With r²SCAN, we obtain for NaCl (#225) (in shear on (001) along [110], other stresses relaxed) a bond distance r_Na–Cl (bond with the largest elongation, shear strain 17.5%) of 2.852 Å, a bond distance r_Na–Cl (bond with the largest elongation, shear strain 21%) of 2.876 Å, a bond distance r_Na–Cl (bond with the largest elongation, shear strain 24.5%) of 2.906 Å, a bond distance r_Na–Cl (bond with the largest elongation, shear strain 28%) of 2.939 Å, a bond distance r_Na–Cl (bond with the largest elongation, shear strain 31.5%) of 2.975 Å and a bond distance r_Na–Cl (bond with the largest elongation, shear strain 35%) of 3.016 Å.